Computed values

Calculations on Ni2Ge(001) (Pnma) grown on Sc2O2S(0001) (P63/mmc) with r²SCAN+rVV10 yield a shortest distance across of 1.90 Å and an interface dipole of 0.844 eV.
Calculations on KGdThTe6 (Amm2) with r²SCAN yield a magnetic moment of 0.00 μB/atom.
Calculations on a SiC2N4(110) (Pn-3m)/Li2S(110) (Fm-3m) stack with r²SCAN+rVV10 with HSE06 band edges yield a valence offset (film less substrate) of -0.928 eV and a conduction offset (film less substrate) of 0.310 eV.
With r²SCAN+rVV10, we obtain for Lu2Ti2O7(100) (Fd-3m) grown on KI(100) (Fm-3m) a work of separation of 0.635 J/m², a shortest distance across of 2.43 Å and an interface dipole of 0.792 eV.
Calculations on Y2C(10-14) (R-3m) grown on HfZrO4(001) (P21) [ferroelectric hafnia (100)] with r²SCAN+rVV10 (remark: this method failed a lab check: work of separation) yield a work of separation of 2.31 J/m².
Calculations on an YI3(0001) (R-3)/GaP(111)B (F-43m) stack with r²SCAN+rVV10 with HSE06 band edges yield a valence offset (film less substrate) of -2.39 eV and a conduction offset (film less substrate) of -1.22 eV.
Calculations on Pt(100) (Fm-3m) grown on CdZnTe2(001) (P-4m2) [zincblende (100)] with r²SCAN+rVV10 yield a shortest distance across of 2.53 Å and an interface dipole of 1.15 eV.
With r²SCAN+rVV10 with HSE06 band edges, we obtain for Pnma CaZrO3(010) on P4mm BaTiO3(100) a valence offset (film less substrate) of -0.530 eV and a conduction offset (film less substrate) of 1.82 eV.